{"formula": "monoclinic Ge4NbW", "sg": "C2/m", "case": "(110) surface plane, 9.3 Å slab", "xc": "DFT-PBEsol", "density of states N(E) averaged over approximately E_F ± 0.2 eV [states/eV per atom]": 0.544}
{"formula": "tetragonal Au2CaGaGe", "sg": "P4/nmm", "case": "neutral Au-on-Ge antisite defect, 30-atom simulation cell", "xc": "DFT (r2SCAN)", "density of states N(E) averaged over approximately E_F ± 0.4 eV [states/eV per atom]": 0.392}
{"formula": "orthorhombic Cd2HgTe3", "sg": "Cmc2_1", "case": "(100) surface plane, 13.8 Å slab", "xc": "DFT (r2SCAN)", "γ_surf [J/m^2]": 0.23}
{"formula": "orthorhombic AgMnS4Ti", "sg": "Imma", "case": "neutral S-on-Ag antisite defect, 28-site supercell, all Δμ = 0 relative to the elemental phases", "xc": "DFT (r2SCAN)", "remark": "doubtful: it includes the strain energy of another functional's geometry", "defect formation energy [eV]": 1.38}